First-principles data

Task: estimate the r2SCAN result for LiNbO2 (space group P63/mmc).
Answer: fixed-lattice temperature coefficient of the bandgap dE_g/dT around 300 K using r2SCAN phonons -0.462 meV/K